When silicon monosulfide (space group Cmc21) is calculated with r2SCAN+rVV10, the computed bandgap energy is 0.32 eV. We ran HSE on VScCsBr6 (space group P312) and found that its computed bandgap energy is 3.23 eV. We ran HSE on Ru2NiBaO8 (space group C2/m) and found that its computed bandgap energy is 2.14 eV. When PtRh2La6N (space group R3) is calculated with r²SCAN, the computed bandgap energy is 0.00 eV. When BiNiCrO5 (space group P-1) is calculated with r2SCAN+U, the computed bandgap energy is 0.44 eV. When MgLaCsTe3 (space group Cmcm) is calculated with HSE, the computed bandgap energy is 2.51 eV. When Lu2NBr3 (space group C2/m) is calculated with HSE, the computed bandgap energy is 2.89 eV. We ran r²SCAN on SnRhCuSe4 (space group Imma) and found that its computed bandgap energy is 0.42 eV.